First-principles data

Calculations on an O atom (bonded to 1 Ga and 3 Zn; 3.96 Å from the defect) at interstitial H (charge -1; as a hydroxyl; nearest metals Zn at 2.3 Å, Ga at 2.4 Å, Ga at 2.5 Å, Ga at 2.7 Å and Ga at 2.8 Å) in amorphous oxide of Ga and Zn in the atomic ratio 2:1 with HSE06 on r2SCAN geometries (remark: such values missed their lab check; a learned potential made the glass; metals trap two of the electrons; includes a lasting rearrangement of the glass) yield a C_Q (e²qQ/h) of ¹⁷O of -2.82 MHz.

With DFT (PBEsol), we obtain for Si transport along the symmetric Σ13 (431)[-111] tilt grain boundary in bcc Mo (remark: the same calculation in r2SCAN missed its lab check) a ΔE for moving the solute from its most stable bulk Mo site to the segregation site (negative = downhill) of -0.69 eV.

Calculations on Si2Cl6 adsorbed on Si-terminated Mo3Si(110) precovered with 3.0 N(CH3)2 per nm² (1.35 nm² cell) with optB88-vdW//rev-vdW-DF2 (remark: the same calculation in rev-vdW-DF2 missed its lab check on clean surfaces) yield an adsorbate binding energy (negative = attractive) of -0.65 eV.

Calculations on the transition state of the gas-phase ligand exchange YCl3 + SiH2Cl2 → YHCl2 + SiHCl3 (singlet path, step 1 of 2) with ωB97X-D3(BJ) yield an imaginary-mode wavenumber (magnitude) of 111 cm^-1, a r_Y–Cl (extra reactant–reactant bond) of 2.71 angstrom, an Y-Cl MBO (additional reactant–reactant bond) of 0.41, a r_Y–Si (extra reactant–reactant bond) of 3.01 angstrom, an Y-Si MBO (additional reactant–reactant bond) of 0.15 and a q_Hirshfeld (first reactant fragment) of -0.03 e.

With PBE0-D3(BJ)//ωB97X-D3(BJ), we obtain for the metathesis reaction Ni(CH₂CHCH₂)₂ + SiCl(CH₃)₃ → Ni(CH₂CHCH₂)Cl + Si(CH₂CHCH₂)(CH₃)₃ in the gas phase (remark: not checked against measurements) a H(products) − H(reactants) at 298 K of 86.5 kJ/mol.

Calculations on 5-atom magnesium cluster on the (0001) surface of ruthenium (unreacted with the surface) with DFT (PBEsol) (remark: the same calculation in r2SCAN+rVV10 missed its lab check) yield a flat-lying to heaped or upright conversion energy of 1.03 eV.

Calculations on gaseous Sb(iPr)Cl2 (name: dichloro(isopropyl)antimony) with binary-encounter-Bethe (BEB) theory on G0W0 levels//ωB97X-D3(BJ) (remark: this method missed its lab check) yield a maximum of the total ionization cross section σ_ion(E) for electron collisions of 20.3 Å².

Calculations on an aluminum dopant on a carbon site (Al(C)) in 4H-SiC (on the quasi-cubic site of C, net spin 0 μB at charge +5 and 1 μB at charge +4) with DD-r2SCAN (remark: it has rearranged away from the named sites; an unsure charge correction; such values missed their lab check) yield a vertical emission energy for radiative electron capture at charge state +5 of 2.93 eV and a vertical hole photoionization energy of the defect in charge state +5 of 0.57 eV.

Calculations on Al(CH₃)₂ adsorbed on the CH₃-precovered Al-terminated Al₃Ti(110) surface (8.6 CH₃/nm²) (1.4 nm² cell) with RPBE//rev-vdW-DF2 (remark: the same calculation in rev-vdW-DF2 missed its lab check on clean surfaces; the layer rearranges into a lower form than its reference; an adsorbed state may be short-lived; the layer is metastable) yield a formation energy referenced to solid Al and gas-phase CH₄ and H₂ of 4.77 eV and a change in adsorption energy relative to the clean surface (positive = weaker binding) of 3.73 eV.

With ωB97M-V//ωB97X-D3(BJ), we obtain for gaseous GeCl2(CO) (name: carbonyldichlorogermanium) (remark: not checked against measurements) an adiabatic electron affinity EA_ad (anion fragments into a weakly bound complex) of 1.41 eV and a vertical electron detachment energy of the weakly bound anionic fragment complex of 1.70 eV.

With HSE06 hybrid DFT, we obtain for a Si vacancy near the SiO₂/SiC (4H) interface on the polar faces, structure model 3 (5.8 Å into the 4H-SiC from interface 1, the Si face, (0001), of 4H-SiC against SiO2, at a site bonded to 4 C) (remark: one site in one model; one charge is only metastable; this method missed its lab check) a vertical (-3 → -4) level relative to the valence band maximum of 4H-SiC of 3.86 eV, a lattice relaxation energy following the vertical -3 → -4 transition of 0.38 eV, a vertical (-4 → -3) level relative to the valence band maximum of 4H-SiC of 3.09 eV, a lattice relaxation energy following the vertical -4 → -3 transition of 0.39 eV and a ΔQ between the relaxed geometries of charge states -3 and -4 of 1.2 amu^½ Å.

Calculations on Si(NH₂)₂(OSiH₃)(NHSiH₃) + H₂O₂ → SiH₃(NH₂) + Si(NH₂)₂(OOH)(OSiH₃) (in water) (undissociated molecules at 1 mol/L in pure water, no explicit solvent) with LC-ωPBE-D3(BJ)/SMD//B3LYP-D4 (remark: checked against only a few measurements) yield a G(products) − G(reactants) at 25 °C of -12.9 kJ/mol.

With rev-vdW-DF2, we obtain for the reaction HCOOH* → COOH* + H* on Rh(211) precovered with 5.6 Cl per nm² (1.07 nm² cell) (remark: not checked against measurements; the layer rearranges into a higher form than its reference, and a lower one may exist) a reaction energy with each species adsorbed separately of -0.09 eV.

With PBEsol on HSE06 geometries, we obtain for a pair made of a lanthanum dopant on a zirconium site and hydrogen at an interstitial site (La(Zr)–Hᵢ) in monoclinic ZrO₂ [P2₁/c, no. 14] (charge -1, spin 1/2, about C1 symmetry, nucleus: Zr with 7 O at 2.06 to 2.28 Å, 3.58 Å from the atom with the most spin) (remark: hardly checked against measurements for such a metal; this charge is never the stable one; the orbital term is left out, and may be large; the isotropic part lacks core polarization) a ⁹¹Zr dipolar hyperfine term T (A∥ = a_iso + 2T) of 0.80 MHz.

Calculations on an O atom (bonded to 2 In and 1 Ga; 3.34 Å from the defect) at interstitial H (charge -1; as H on metal; nearest metals Zn at 1.7 Å, Ga at 1.7 Å, Zn at 2.6 Å, Ga at 3.2 Å and In at 3.3 Å) in amorphous oxide with a metal composition of In:Ga:Zn = 1:1:2 with LAK on r2SCAN geometries (remark: such values missed their lab check; a learned potential made the glass; usually not the lowest form at this charge; includes a lasting rearrangement of the glass) yield a C_Q (e²qQ/h) of ¹⁷O of 4.41 MHz.

With PBEsol on r2SCAN+rVV10 geometries, we obtain for NaCl-type MgO supercell (16 f.u.) with 2 Sc substituting for Mg and 1 Mg vacancy (lowest arrangement found, stress-free, space group Fmm2, pseudocubic axes a ≤ b ≤ c) (remark: not checked against measurements) a mean Z*_aa(Mg) of 2.00 e, an average Born effective charge of Mg along the b axis of 2.00 e, a mean Born effective charge Z*_cc of Mg of 2.00 e, a mean Z*_aa(Sc) of 3.50 e, an average Born effective charge of Sc along the b axis of 3.50 e and a mean Born effective charge Z*_cc of Sc of 3.48 e.

Calculations on a ligand-exchange intermediate for SnCl₂(g) + AlI₃(g) → SnClI(g) + AlClI₂(g) (singlet, with both the old and the new bonds) with PW6B95-D3(BJ)//ωB97X-D3(BJ) (remark: not checked against measurements) yield an enthalpy minus the summed enthalpies of the isolated reactants, all at 298 K of -127.3 kJ/mol.

Calculations on a Zn atom (bonded to 4 O; 3.42 Å from the defect) (the higher in shift of 2 such) at an O vacancy with one H 2.5 Å away (charge -1; as H on metal; the missing O was bonded to 1 Ga and 2 Zn; the metals nearest to the vacant site are Zn at 1.3 Å, Ga at 1.7 Å, Ga at 2.8 Å, Zn at 2.9 Å and Zn at 3.4 Å) in amorphous oxide with a metal composition of In:Ga:Zn = 1:3:6 with r2SCAN meta-GGA (remark: not checked against measurements; a learned potential made the glass; metals trap two of the electrons, and in HSE06 such forms are almost never as stable as charge +1; without the cell's charged background, about 0.2 eV higher per unit of positive charge; with the core hole its sign may differ) yield a ΔE_B(Zn 1s, initial state) with respect to the pristine-film Zn average of -0.04 eV and a Zn 1s BE shift (initial state only, same atom, defective minus pristine) of 0.20 eV.

With r2SCAN + T-matrix and Boltzmann transport, we obtain for a lanthanum dopant on a gallium site (La(Ga)) in corundum-type Ga₂O₃ (neutral, La relaxed off the site, 1e20 defects/cm³) (remark: this method missed its lab check; the change in the bonds probably reaches beyond the atoms calculated) a mode-averaged phonon-defect scattering rate at ν = 1.5 THz of 1.6 ns⁻¹, a mode-averaged phonon-defect scattering rate at ν = 2 THz of 7.5 ns⁻¹, a mode-averaged phonon-defect scattering rate at ν = 3 THz of 110 ns⁻¹, a mode-averaged phonon-defect scattering rate at ν = 4 THz of 110 ns⁻¹, a mode-averaged phonon-defect scattering rate at ν = 6 THz of 90 ns⁻¹ and a mode-averaged phonon-defect scattering rate at ν = 8 THz of 150 ns⁻¹.

With r2SCAN meta-GGA, we obtain for interstitial B in Pd2Si [P-62m] (another low site, B next to 6 Pd and 2 Si, host Si displaced off the lattice sites, 1.06 Å from the nearest ideal Si site) a B LVM energy (lowest of 3 modes, fixed host) of 33 meV, a B vibrational energy ħω (middle of three modes, frozen host lattice) of 50 meV and a ħω_max of the three B modes (fixed host) of 50 meV.

Calculations on the etch step (*N)2(*NH)Si(OH) + HF(g) + H2O(g) → (*N)(*NH)SiF(OH) + *NH + H2O(g) (HF breaking the Si-N back bond (to *N), with H2O as the proton's relay) on (0001)-oriented β-Si₃N₄ covered by OH and NH species at respective areal densities of 6.0 and 6.0 per nm² (1.50 nm² cell) with rev-vdW-DF2//r2SCAN+rVV10 (remark: r2SCAN+rVV10 missed its lab check on barriers; a higher saddle may lie on the way; the saddle covers only a later part of the step; the surface is metastable, as it has a lower form) yield an energy barrier from the adsorbed reactants to the transition state of 1.25 eV, an E_TS (relative to separated reactants) of 0.07 eV and an overall energy barrier (largest increase from any state to a subsequent one, including desorption) of 1.25 eV.

Calculations on oxygen vacancy (V_O) in amorphous indium gallium zinc oxide with In:Ga:Zn = 3:1:1 (168-atom sample no. 7, Fermi level at the conduction band minimum, against ½O2) with DD-PBE0 (remark: a learned potential made the glass; not checked against measurements) yield a defect formation energy at the lowest-energy site, q = +2 of 1.98 eV.

Calculations on a Zn atom (bonded to 4 O; to 5 O without the defect; 2.39 Å from the defect) at an O vacancy (charge 0; the missing O was bonded to 3 In and 2 Zn; nearest metals In at 1.5 Å, In at 2.3 Å, In at 2.4 Å, Zn at 2.4 Å and Zn at 2.5 Å) in amorphous oxide with a metal composition of In:Ga:Zn = 4:1:1 with HSE06 on r2SCAN geometries (remark: such values missed their lab check; a learned potential made the glass) yield a C_Q(⁶⁷Zn) of 19.0 MHz.

Calculations on gaseous SnCl2(NH3) (name: amminedichlorotin) with G0W0@ωB97X-D3(BJ)//ωB97X-D3(BJ) yield a binding energy of occupied level 1 counted down from the HOMO, degenerate levels counted once of 9.3 eV.

Calculations on IrF6 adsorbed on Al/Ir-terminated IrAl(110) precovered with 9.8 F per nm² (1.02 nm² cell) with rev-vdW-DF2 (remark: the surface itself rearranges; an adsorbed state may be short-lived; it may split as it lands; the layer has a lower arrangement that the search missed; the search may have missed a lower arrangement of the layer; may include a further rebuilding of the surface) yield a net charge of the adsorbed species by Bader analysis of -2.33 e, a change in surface work function after adsorption of 0.54 eV and a harmonic ν_max of the adsorbate of 647 cm^-1.

Calculations on a pair made of a calcium dopant on a gallium site and a sulfur dopant on a nitrogen site (Ca(Ga)–S(N)) in GaN (charge +1, spin 1/2, about Cs symmetry, nucleus: Ga with 4 N at 1.93 to 1.95 Å, 4.64 Å from the atom with the most spin, mean of 2 alike) with HSE06 hybrid DFT yield an e²qQ/h for ⁶⁹Ga of -5.19 MHz, a η_Q of 0.53, a net unpaired spin inside the atomic Voronoi polyhedron of 0.004 electrons, a site-projected net spin of p character (PAW sphere) of 0.004 electrons and a d-orbital spin population in the atom's PAW sphere of 0.002 electrons.

With transition-state theory with Eckart tunneling on ωB97M-V//ωB97X-D3(BJ), we obtain for the homogeneous gas-phase protolytic reaction between Sn(CH₃O)(CH₃)₃ and CH₃OH producing Sn(CH₃O)₂(CH₃)₂ and CH₄ (remark: this method missed its lab check on rates) a base-10 logarithm of the limiting high-pressure rate constant k_∞ in cm³ molecule⁻¹ s⁻¹ at 100 °C of -30.4, a base-10 logarithm of the limiting high-pressure rate constant k_∞ in cm³ molecule⁻¹ s⁻¹ at 200 °C of -27.1, a base-10 logarithm of the limiting high-pressure rate constant k_∞ in cm³ molecule⁻¹ s⁻¹ at 300 °C of -24.9 and a base-10 logarithm of the limiting high-pressure rate constant k_∞ in cm³ molecule⁻¹ s⁻¹ at 400 °C of -23.3.

Calculations on a pair made of a chlorine dopant on a selenium site and a nitrogen dopant on a selenium site (Cl(Se)–N(Se)) in ZnSe (in its lowest form at each charge) with r2SCAN meta-GGA (remark: not checked against measurements) yield a defect relaxation volume for q = 0 of -24.3 Å3, a lowest (most negative or least positive) strain derivative of the formation energy among defect orientations, (001) biaxial tension, q = 0 of 65 meV/%, an upper bound over defect orientations of the formation energy change per unit tensile biaxial strain in the (001) plane, defect charge 0 of 91 meV/%, a dE_f/dε for uniaxial stress ∥ [110] (ε > 0 in tension, q = 0, min. over orientations) of 16 meV/% and a strain derivative of the defect formation energy for uniaxial stress along [110] (tensile strain positive), charge state 0, maximum over defect orientations of 52 meV/%.

With DD-PBE0 on HSE06 geometries, we obtain for a pair made of a fluorine dopant on an oxygen site and a titanium dopant on a hafnium site (F(O)–Ti(Hf)) in m-HfO₂ (charge -1, spin 1, on the O site with 3 Hf at a mean 2.08 Å, about C1 symmetry, nucleus: O with 3 Hf at 2.10 to 2.19 Å and 1 Ti at 2.23 Å, 2.23 Å from the atom with the most spin) a Fermi contact hyperfine coupling a_iso of ¹⁷O of 1.75 MHz, an anisotropic ¹⁷O hyperfine coupling constant b (A∥ = a + 2b) of -1.00 MHz and a net unpaired spin inside the atomic Voronoi polyhedron of 0.042 electrons.

With ωB97M-V/SMD//B3LYP-D4, we obtain for Ge-Ge bond cleavage by F⁻ in the germanium cluster model Ge(GeH₃)(OH)₂-GeH₃ in water (4 further explicit waters, etchant at 1 mol/L, associative path) (remark: this method missed its lab check; ωB97M-V's barriers for Ge and SiGe are far above those from measured etch rates) a ΔG‡(25 °C, largest rise from reactants or any earlier minimum) of 110.2 kJ/mol, a log10 of the Eyring rate constant per bond (s⁻¹) at 25 °C and 1 M etchant of -6.5 and a decimal logarithm of the second-order Eyring rate coefficient per bond in dm³ mol⁻¹ s⁻¹ at 25 °C and infinite dilution of -6.5.

Calculations on a pair made of a scandium dopant on an aluminum site and a nitrogen interstitial (Sc(Al)–Nᵢ) in AlN (charge +2, spin 1/2, about Cs symmetry, nucleus: N with 4 Al at 1.83 to 1.91 Å, 2.91 Å from the atom with the most spin, mean of 2 alike) with r2SCAN on HSE06 geometries (remark: in a test radical the isotropic part was over 25% off the all-electron value) yield a ¹⁴N Fermi contact hyperfine constant of 2.52 MHz and a dipolar hyperfine coupling T of ¹⁴N (A∥ = A_iso + 2T) of 0.72 MHz.

Calculations on H₂O on Al/Ru-terminated RuAl(110) with detailed balance with unit sticking on rev-vdW-DF2 (remark: this method missed its lab check on binding energies) yield a log10 of the rate constant for desorption in s⁻¹ at 200 °C of 9.8, a log10 of the rate constant for desorption in s⁻¹ at 300 °C of 10.6 and a log10 of the rate constant for desorption in s⁻¹ at 400 °C of 11.1.